{"compound": "bare TiN(100)", "system": "surface Ti atom (bonded to 5 N, and to N of the adsorbate; 0.1 Å below the adsorbate-free surface's top heavy atom) beside intact adsorbed BuNH2, coverage 0.86 per nm²", "method": "r2SCAN on r2SCAN+rVV10 geometries", "Bader charge of Ti (ground state) [e]": 1.87, "Bader charge of Ti (with the core hole, counting its charge) [e]": 1.49}
{"compound": "MIM structure with a monoclinic HfO2(010) dielectric, TiN(001) electrodes and 7.5 × 10¹⁴ cm⁻² of excess O", "system": "Ti atom (bonded to 1 O at 1.95 Å and 5 N at 2.01 to 2.33 Å; 2.4 Å from the defect's centre; in the electrode's outer plane) at an O vacancy (2.1 Å into the monoclinic HfO2(010) from the electrode's outer plane) in a stack", "method": "DFT (r2SCAN)", "remark": "one small model of the interface; includes a wider rearrangement of the stack", "Bader charge of Ti (ground state) [e]": 2.06}